Task: estimate the r2SCAN+rVV10 result for polar orthorhombic (Pca21) ZrO2 with Ge on 3.12% of the cation sites and Ce on 3.12% of the cation sites (stress-free, one quasi-random Zr30GeCeO64 cell) (remark: not checked against measurements).
Answer: a lattice parameter 5.287 Å, unit-cell parameter b 5.064 Å and unit-cell dimension along the c axis 5.091 Å

Task: estimate the PBEsol result for polar orthorhombic (Pca21) HfO2 with Ag on 6.25% of the cation sites and compensating vacancies on 4.69% of the O sites (stress-free, one quasi-random Hf30Ag2O61 cell) (remark: not checked against measurements).
Answer: a lattice parameter 5.219 Å, unit-cell parameter b 5.023 Å and unit-cell dimension along the c axis 5.079 Å

Q: What does PBEsol give for (Zn, Sn) co-doped layered hexagonal GaN with 25% Zn and 25% Sn on the cation sites, layers held flat (stress-free, Ga$_{24}$Zn$_{12}$Sn$_{12}$N$_{48}$ SQS supercell, one configuration) (remark: not checked against measurements)?
A: The a lattice parameter is 3.413 Å and the unit-cell dimension along the c axis is 4.835 Å.

Q: What does r2SCAN give for Mg/Ge co-doped zinc-blende GaN (25% Mg and 25% Ge, as fractions of cation sites) (stress-free, Ga$_{24}$Mg$_{12}$Ge$_{12}$N$_{48}$ SQS supercell, one configuration) (remark: not checked against measurements)?
A: The a lattice parameter is 4.530 Å.

Task: estimate the LDA result for (Mg, Si) co-doped layered hexagonal AlN with 8.33% Mg and 8.33% Si on the cation sites, layers held flat (on a wurtzite-phase (0001) template at 0% epitaxial strain, single quasirandom Al$_{40}$Mg$_{4}$Si$_{4}$N$_{48}$ supercell) (remark: not checked against measurements).
Answer: a lattice parameter 3.094 Å and unit-cell dimension along the c axis 4.355 Å

Task: estimate the LDA result for layered hexagonal phase of Zn$_{0.67}$Mg$_{0.33}$O with scandium on 4.17% of the cation sites and a compensating cation-vacancy concentration of 2.08% of those sites, constrained to stay flat (stress-free, Zn$_{29}$Mg$_{16}$Sc$_{2}$O$_{48}$ SQS supercell, one configuration) (remark: not checked against measurements).
Answer: a lattice parameter 3.417 Å and unit-cell dimension along the c axis 4.293 Å

Q: What does r2SCAN+rVV10 give for perovskite SrZrO3 with 1 Ga for Zr and 1 interstitial H in 8 formula units (lowest arrangement found, stress-free, space group P1, pseudocubic axes a ≤ b ≤ c) (remark: not checked against measurements)?
A: The unit cell parameter a is 4.071 Å, the b lattice parameter is 4.083 Å, the length of lattice vector c is 4.100 Å, the V$_{cell}$/Z is 68.14 Å^3, the average bond angle at anions shared by neighboring octahedra is 156.4 deg and the greatest deviation of any interaxial angle from 90° is 0.5 deg.

Task: estimate the PBEsol result for the Sr$_{4}$Sn$_{3}$O$_{10}$ member of the Ruddlesden-Popper homologous series (P21/c space group, no applied stress, a ≤ b in the frame of the ideal RP cell) (remark: the Ruddlesden-Popper cell can't hold tilts that may lower it).
Answer: unit cell parameter a 4.057 Å, b lattice parameter 4.057 Å, length of lattice vector c 28.689 Å and V$_{cell}$/Z 236.04 Å^3

Q: What does r2SCAN give for held-flat layered hexagonal AlN with 6.25% O substituting on the anion sublattice and 2.08% charge-compensating vacancies on the cation sublattice (clamped to the wurtzite phase's (0001) plane at +3% biaxial strain, Al47N45O3 cell) (remark: not checked against measurements)?
A: The a lattice parameter is 3.201 Å and the unit-cell dimension along the c axis is 4.245 Å.

Q: What does r2SCAN give for (Mg, W) co-doped layered hexagonal AlN with 37.5% Mg and 12.5% W on the cation sites, layers held flat (stress-free, Al$_{24}$Mg$_{18}$W$_{6}$N$_{48}$ SQS supercell, one configuration) (remark: not checked against measurements)?
A: The a lattice parameter is 3.428 Å and the unit-cell dimension along the c axis is 4.280 Å.

Task: estimate the PBEsol result for PbTiO$_{3}$ (perovskite) (Pm phase, (110) thin film with -2% in-plane biaxial strain, axes a$_{pc}$ ≤ b$_{pc}$) (remark: not checked against measurements).
Answer: unit cell parameter a 3.885 Å, b lattice parameter 4.048 Å, length of lattice vector c 3.911 Å, V$_{cell}$/Z 61.48 Å^3, average bond angle at anions shared by neighboring octahedra 168.2 deg and greatest deviation of any interaxial angle from 90° 1.6 deg

Task: estimate the PBEsol result for Ga-substituted rutile TiO$_{2}$ (8-f.u. supercell, 2 Ga_Ti, 1 oxygen vacancy) (lowest-energy configuration found, (101) film coherently strained to RuO$_{2}$, space group P1, ideal rutile axes) (remark: not checked against measurements; for one orientation of the dopants; the film keeps a shear from its dopants' order).
Answer: unit cell parameter a 4.606 Å, b lattice parameter 4.468 Å and length of lattice vector c 2.985 Å

Q: What does PBEsol give for zinc blende AlN with Li on 4.17% of the cation sites and Si on 8.33% of the cation sites (stress-free, one quasi-random Al42Si4Li2N48 cell) (remark: not checked against measurements)?
A: The a lattice parameter is 4.365 Å.

Task: estimate the LDA result for perovskite SrTiO$_{3}$ with 6 Sr replaced by Nd and 6 Ti by Al in a supercell of 8 formula units (one quasi-random cell, stress-free, space group Amm2, pseudocubic axes a ≤ b ≤ c) (remark: not checked against measurements).
Answer: unit cell parameter a 3.738 Å, b lattice parameter 3.759 Å, length of lattice vector c 3.759 Å, V$_{cell}$/Z 52.83 Å^3, average bond angle at anions shared by neighboring octahedra 164.3 deg and greatest deviation of any interaxial angle from 90° 0.5 deg

Task: estimate the LDA result for rock salt Al0.75Sc0.25N with C on 2.08% of the anion sites and O on 2.08% of the anion sites (stress-free, Al$_{36}$Sc$_{12}$CN$_{46}$O SQS supercell, one configuration) (remark: not checked against measurements).
Answer: a lattice parameter 4.141 Å

Task: estimate the PBEsol result for perovskite PbTiO$_{3}$ with 4 Ti replaced by Zr in a supercell of 8 formula units (single quasirandom supercell relaxed to zero stress, Cc, pseudocubic axes ordered a ≤ b ≤ c) (remark: not checked against measurements).
Answer: unit cell parameter a 4.015 Å, b lattice parameter 4.077 Å, length of lattice vector c 4.077 Å, V$_{cell}$/Z 66.72 Å^3, average bond angle at anions shared by neighboring octahedra 163.1 deg and greatest deviation of any interaxial angle from 90° 0.6 deg